Within DFT-LDA, Nb2WMoSe8 (Imm2) (+2% biaxial strain in the (010) plane) is found to have a calculated band gap of 0.00 eV.